DFT results

formula  space group  system  method  μ<sub>p</sub> (full-matrix-element calculation) [cm² V⁻¹ s⁻¹]
BeCdS<sub>2</sub>  I-42d, #122  carriers: holes  full matrix elements in PBEsol, on HSE06's bands  36
BeCd<sub>2</sub>HgTe<sub>4</sub>  Pmm2, #25  carriers: holes  full matrix elements in PBEsol, on HSE06's bands  210